Simulation summary

LuYAl6 in P4/mmm by PBEsol -> formation energy -0.44 eV/atom
Ga6InSb7 in R3, No. 146 by PBEsol -> volume 29.4 Å³/atom
CdSn5O6, sheet, -0.8% biaxial strain in its plane by WC (remark: doubtful) -> electron affinity 3.21 eV
In2Hg2MgSr in P-3m1, No. 164 by PBEsol -> lowest optical phonon at the zone centre (negative if imaginary) 23.04 cm⁻¹